Within PBEsol+DMFT, Nb₄TaC₅ in I4/m is found to have a largest persistent d-electron local moment in the paramagnet of 0.050 Bohr magnetons, a largest instantaneous d-electron local moment of 1.653 Bohr magnetons and a QP mass enhancement of 1.049.
Si₃H₁₂AlN in R3m was studied in G0W0+BSE, where its binding energy of the lowest Q = 0 exciton equals 1.035 eV, its optical gap (lowest bright exciton) equals 6.502 eV and its n(589 nm) with excitonic effects equals 1.736.
La2AsN in Fd-3m was studied in MACE-MPA-0+D3(BJ) (machine-learned potential), where its S-wave velocity of the polycrystalline material equals 2.384 km s⁻¹ and its Debye temperature (elastic) equals 279.0 K.
Ta₃TeSe₅ in Cm was studied in rVV10, where its theoretical band gap equals 0.0 eV.